Formula  Space group  System  Functional  Remark  Result
MFM capacitor at 0 V (ferroelectric: tetragonal P4mm PbTiO3 (001), both electrodes: Al (001))  -  16 cation planes, lower termination TiO2, upper termination PbO, face-centered cubic Al epitaxially strained to the film, no intermixing, single domain  RPBE on r2SCAN+rVV10 geometries  not checked against measurements; carriers spilled into the film in r2SCAN+rVV10, so barriers and fields reflect a pinned band edge, not the interface; an electrode reconstructed; sensitive to the k-mesh  difference between the polarities in the two interfaces' mean electron barrier (polarized up minus down) 0.19 eV
GeAsSe  Pnna, orthorhombic  bismuth dopant on a selenium site  r2SCAN+rVV10  -  Bader charge of the Bi atom (defect charge +1) 0.57 e; Bader charge of the Bi atom (defect charge 0) 0.35 e; Bader charge of the Bi atom (defect charge -1) 0.12 e
Pt_6/θ-TaN(0001) with 1 ML NH occupying the next N sites  -  -  DFT (PBEsol)  an idealized termination; the same calculation in r2SCAN+rVV10 missed its lab check; reactions weren't searched for, so a lower one may exist  energy of a form that breaks surface bonds, relative to the lowest intact form -1.89 eV
perovskite SrZrO3 supercell of 8 formula units with 1 O replaced by N and another 1 by F  -  zero-stress geometry in P1, lowest-energy atomic arrangement found, axes chosen so that apc ≤ bpc ≤ cpc  DFT (PBEsol)  not checked against measurements; the cell is polar, so this may be a frozen ferroelectric's response; includes local shifts around the defects  ionic polarization from formal charges 1.6 μC/cm²
Ni2Si  Pnma  Zn migration by the interstitial mechanism, axes b < a < c  PBEsol on r2SCAN geometries  not checked against measurements  migration barrier (along [010]) 0.89 eV; migration barrier (in all three dimensions) 1.17 eV; solution energy at the highest saddle (against bulk Zn) 4.70 eV; energy of the true interstitial above the lowest form, where it takes a host atom's site 0.60 eV; migration barrier as a true interstitial, never resting on a host atom's site 0.60 eV
Si(100)-(2×1), with one F on each dimer atom  -  etch step (*Si)SiF3 + Cl(g) → *Si• + SiClF3(g) (Cl• breaking the last Si-Si back bond; once the site has reacted with 2 F2), 1.18 nm² cell  RPBE//r2SCAN+rVV10  r2SCAN+rVV10 missed its lab check on barriers; a barrierless path may exist; semilocal DFT tends to lower or remove radicals' barriers; without the halogen atom's spin-orbit coupling  transition-state energy (relative to the separated reactants) 0.16 eV
AlN  -  iron dopant on an aluminum site, S = 5/2 center, net charge 0, symmetry ~C3v  PBEsol on HSE06 geometries  -  net spin on all the Al atoms 0.19 electrons; net spin on all the Fe atoms 3.81 electrons; net spin on all the N atoms 0.99 electrons
ligand exchange reaction [CoI(H2O)5]⁺ + I⁻ → [CoI2(H2O)4] + H2O in water  -  -  PBE0-D3(BJ)/SMD//B3LYP-D4 with 12 explicit outer waters  the same calculation in ωB97M-V/SMD missed its lab check; the method's mean absolute error on like measurements is 3.3 log units  log10 of the binding constant at 25 °C -3.6
amorphous In-Zn oxide (In:Zn = 5:1)  -  O atom (bonded to 4 In at 2.14 to 2.21 Å), defect-free, quenched sample 5  r2SCAN meta-GGA  such values missed their lab check; a learned potential made the glass  quadrupole coupling C_Q of ¹⁷O 2.67 MHz; field-gradient asymmetry η 0.81
GaP  -  beryllium dopant on a gallium site, atoms exchanged with reservoirs of the pure elements  r2SCAN with HSE06 band edges  not checked against measurements  formation energy with Fermi level in mid gap 0.15 eV; most stable charge with Fermi level in mid gap -1 e
the gas-phase protolysis SiCl(CH3)3 + CH3CH2OH → SiCl(CH3)2(OCH2CH3) + CH4  -  -  transition-state theory with Eckart tunneling on ωB97M-V//ωB97X-D3(BJ)  this method missed its lab check on rates  log10 of the rate constant in cm³ molecule⁻¹ s⁻¹ (100 °C, high-pressure limit) -36.4; log10 of the rate constant in cm³ molecule⁻¹ s⁻¹ (200 °C, high-pressure limit) -32.0; log10 of the rate constant in cm³ molecule⁻¹ s⁻¹ (300 °C, high-pressure limit) -29.0; log10 of the rate constant in cm³ molecule⁻¹ s⁻¹ (400 °C, high-pressure limit) -26.9
a-GaZnO (Ga:Zn = 5:1)  -  O atom (bonded to 3 Ga; 3.41 Å from the defect) at an O vacancy (charge +2; the missing O was bonded to 3 Ga; nearest metals Ga at 1.5 Å, Ga at 2.0 Å, Ga at 2.8 Å, Ga at 3.0 Å and Ga at 3.4 Å)  r2SCAN meta-GGA  not checked against measurements; a learned potential made the glass; without the cell's charged background, about 0.2 eV higher per unit of positive charge; with the core hole its sign may differ  initial-state O 1s binding-energy shift (relative to its element's mean in the defect-free film) -0.19 eV; initial-state O 1s binding-energy shift (relative to the same atom without the defect) 0.01 eV
Ir(CH2CHCH2)(CO)2* dissociation into Ir(CO)2* and CH2CHCH2* on Ir(100)  -  -  harmonic transition-state theory on r2SCAN+rVV10//rev-vdW-DF2  the same calculation in rev-vdW-DF2 missed its lab check on barriers  log10 of the forward rate constant in s⁻¹ (200 °C) 13.0; log10 of the forward rate constant in s⁻¹ (300 °C) 13.0; log10 of the forward rate constant in s⁻¹ (400 °C) 13.0; log10 of the backward rate constant in s⁻¹ (300 °C, per site at unit coverages) 9.6
wurtzite ZnO doped with 8.33% Cd on the cation sites  -  (0001) film, equibiaxial strain -2%, one SQS realization (Zn44Cd4O48), single polarization domain  r2SCAN+rVV10  this method missed its lab check  piezoelectric constant d33,f of a clamped film (along its normal) 4.47 pm/V
amorphous In-Ga-Zn-O (In:Ga:Zn = 1:4:1)  -  O atom (neighbours Ga at 1.82 Å (which has 4 O), Ga at 1.87 Å (4 O), Ga at 2.19 Å (5 O); 2.62 Å from the defect) at an O vacancy (charge +2; the missing O was bonded to 2 Ga and 1 Zn; nearest metals Ga at 1.6 Å, Ga at 2.4 Å, Zn at 2.7 Å, Ga at 3.0 Å and Ga at 3.5 Å), convolved with a 1 eV broadening function, energies calibrated on the observed peak of ZnO  LAK with a full core hole on r2SCAN geometries  not checked against measurements; a learned potential made the glass; includes a lasting rearrangement of the glass  peak cross-section of the O K-edge absorption (1st of 3 peaks) 1.04 Mb; peak cross-section of the O K-edge absorption (2nd of 3 peaks) 0.97 Mb; peak cross-section of the O K-edge absorption (3rd of 3 peaks) 0.61 Mb
6-cation-layer free-standing (0001) slab of hexagonal wurtzite ZnO (P63mc)  -  2×2 cell, 1 O²⁻ added on the positive face and 1 O²⁻ removed from the negative face per 36 Å² cell  r2SCAN+rVV10  not checked against measurements  change from the bulk in the spacing between cation layers 1 and 2 (counted from the polarization's positive face) 0.2 %; change from the bulk in the spacing between cation layers 2 and 3 (counted from the polarization's positive face) 0.1 %; change from the bulk in the spacing between cation layers 3 and 4 (counted from the polarization's positive face) 0.3 %; change from the bulk in the spacing between cation layers 4 and 5 (counted from the polarization's positive face) 0.3 %; change from the bulk in the spacing between cation layers 5 and 6 (counted from the polarization's positive face) 0.3 %
aqueous oxidation of the Ge-Si bond of GeH2-Si on an edge of a ten-atom cage cut from silicon and capped with H, as on a (100) face, with Si elsewhere (a cluster model of SiGe) by H2O2  -  microsolvated by 3 additional waters, etchant at 1 mol L⁻¹, alternative to the lowest-energy path found, oxidation in a single step  PBE0-D3(BJ)/SMD//B3LYP-D4  this method missed its lab check; ωB97M-V's barriers for Ge and SiGe are far above those from measured etch rates  Gibbs energy barrier at 25 °C (largest rise from the reactants or any minimum reached first) 131.0 kJ/mol
aqueous cleavage of the In-O bond of In(OH)2(H2O)-OGa(OH)2(H2O) (a cluster model of an oxide of In, Ga, Zn or Sn, such as IGZO or ITO) by HF2⁻  -  3 additional explicit water molecules, 1 M etchant, pathway in which the metal first binds the incoming group  ωB97M-V/SMD//B3LYP-D4  this method missed its lab check; includes the metal's uptake of water; the metal may hold too few waters; forms with a further bridge, which can be much lower, were left out  Gibbs energy of the product complex relative to the separated reactants (25 °C) -60.0 kJ/mol
water attack with Si–N bond rupture, facilitated by H3PO4 in aqueous solution, on SiF-NH at a corner of the Si4(NH)6 cage (a silicon nitride cluster with H on all other corners)  -  with 3 extra explicit water molecules and 1 M etchant, via an associative route  PBE0-D3(BJ)/SMD//B3LYP-D4  this method missed its lab check  Gibbs energy of the second intermediate relative to the separated reactants (adduct, 25 °C) -28.2 kJ/mol
clean (111) surface of aluminum  -  C atom (bonded to 2 H and C, and to Al of the surface; one of 2 alike) of intact adsorbed C2H4, coverage = 0.91/nm2  PBEsol ΔSCF on r2SCAN+rVV10 geometries  not checked against measurements  core-level C 1s binding-energy shift (relative to C bonded to 2 H and C in gaseous C2H4, after adding the adsorbate-free surface's work function) -3.59 eV
bare Ni(111)  -  ordered monolayer of C6H6O (R-OH → RO* + ½ H2, R = phenyl), 3.85 molecules per nm², 2 per cell  r2SCAN+rVV10 on rev-vdW-DF2 geometries  not checked against measurements; a ring has leant over, and binds through its carbons  reaction energy per molecule (from the uncoated surface and the gas, negative if favourable) -1.48 eV
O interstitial near the amorphous ZrO2/amorphous Al2O3 interface  -  d = 5.1 Å from interface 2 into a-Al2O3, bonding: 2 O (q = +2), 3 Al (q = -2)  HISS  one site in one model; the defect moves or rebonds away from this site; not converged with the cell's size; the same calculation in HSE06 missed its lab check  transition level above valence band of amorphous ZrO2 (0/-2) 2.43 eV
Ge(100)-2×1 with the dangling bond of every dimer atom saturated by one Cl  -  etch step (*Ge)GeCl3 + HF(g) → *GeH + GeCl3F(g) (HF breaking the last Ge-Ge back bond; once the site has reacted with 2 Cl2), A_cell = 1.28 nm²  HSE06-D3(BJ)//r2SCAN+rVV10  includes the strain of a crowded layer; its k-points omit Γ, so the gap may be too wide  theoretical gap of the thin slab with its surface states (before the step) 1.69 eV; highest occupied level of the slab (before the step, relative to vacuum) -6.86 eV; lowest unoccupied level of the slab (before the step, relative to vacuum) -5.17 eV
outward H diffusion at TiSi(210) (Si/Ti termination)  -  axes b < c < a, 1.0 H atoms/nm², from its most stable site 2.15 to 4.3 Å deep to that up to 2.15 Å deep, no tunneling  r2SCAN+rVV10 + harmonic transition-state theory on rescaled rev-vdW-DF2 geometries and vibrations  not checked against measurements  log10 of the rate constant in s⁻¹ (200 °C) 5.6; log10 of the rate constant in s⁻¹ (300 °C) 6.9; log10 of the rate constant in s⁻¹ (400 °C) 7.9
a free-standing (100) film of 8 cation layers cut from tetragonal (P42/nmc) Hf0.5Zr0.5O2  -  indexed on a 3.6 × 3.6 × 5.2 Å cell, Hf and Zr in alternate planes, with 2 × (O replaced by 2 F) on each face per 37 Å² cell  one-shot HSE06 on r2SCAN+rVV10 orbitals and geometries  not checked against measurements; the bare film is only metastable; it may have no barrier to the lower form; only metastable  energy change from the bare film (per O replaced by 2 F, taking up HF and giving off H2O, negative if favorable) -2.324 eV; change in ionisation energy from the bare film (from the bulk band edge, mean of both faces) 2.68 eV
InP  -  phosphorus–carbon complex (P_In–C_P), charge +1, atom: P with 1 C at 1.78 Å and 3 P at 2.30 Å, part of the defect  r2SCAN ΔSCF  such values missed their lab check, which had only other elements; one k-point can split like atoms by about 0.3 eV  core-level P 2p binding-energy shift (relative to the perfect crystal) 3.41 eV; initial-state part of the P 2p shift (relative to the perfect crystal) 3.20 eV; final-state (screening) part of the P 2p shift (relative to the perfect crystal) 0.21 eV
HfO2 in the tetragonal P42/nmc structure with Gd replacing 6.25% of the cations, charge-balanced by vacancies on 1.56% of the O sites  -  Hf30Gd2O63 SQS supercell, one configuration, matched to the polar phase's (111) plane at +1% biaxial strain, own lowest-energy orientation  DFT (PBEsol)  the same calculation in r2SCAN+rVV10 missed its lab check; the tetragonal cell is distorted, and is tetragonal only on average  energy relative to the polar Pca21 film 23.8 meV per formula unit
amorphous In-Ga-Zn-O (In:Ga:Zn = 1:3:2)  -  Zn atom (bonded to 4 O; 3.75 Å from the defect) at an O vacancy holding one H (charge +1; as H on metal; the missing O was bonded to 2 In and 1 Ga; nearest metals In at 1.9 Å, In at 2.1 Å, Ga at 2.8 Å, Zn at 3.3 Å and Ga at 3.4 Å)  r2SCAN meta-GGA  such values missed their lab check; a learned potential made the glass  quadrupole coupling C_Q of ⁶⁷Zn 28.5 MHz; field-gradient asymmetry η 0.68
ordered GeSe0.25S0.75  P-1, triclinic  bromine dopant on a sulfur site, alloy with ordered site occupancy, 2i crystallographic site with 3 adjacent germanium atoms, 2.44 Å away on average  r2SCAN+rVV10 with HSE06 band edges  this method missed its lab check  transition level above valence band (+1/-1) 1.40 eV; transition level below conduction band (+1/-1) 0.22 eV
a-InZnO (In:Zn = 1:5)  -  Zn atom (bonded to 4 O at 1.92 to 2.00 Å) (the highest in coupling of 3 such), pristine structure from quench run 6  r2SCAN meta-GGA  such values missed their lab check; a learned potential made the glass  quadrupole coupling C_Q of ⁶⁷Zn -7.8 MHz; field-gradient asymmetry η 0.62
PtAl2  Fm-3m  C trapped at a vacancy of Al  RPBE on rescaled r2SCAN geometries  not checked against measurements; the lowest interstitial has a host atom off its site, which may take a high barrier to reach; in the undisturbed crystal it would dissolve less, bind to vacancies more strongly and perhaps move faster  log10 of the vacancies per host atom needed to trap half of the C (100 °C) -7.3; log10 of the vacancies per host atom needed to trap half of the C (400 °C) -3.9; log10 of the vacancies per host atom needed to trap half of the C (800 °C) -2.3
Al(dmap)I adsorbed on Al-terminated NiAl(100)  -  dmap: 1-dimethylamino-2-propoxide  optB88-vdW//rev-vdW-DF2  the same calculation in rev-vdW-DF2 missed its lab check; some starts fell apart, so it may be short-lived  formation energy (against Al(s), CH4(g), H2O(g), NH3(g), HI(g) and H2(g)) -0.60 eV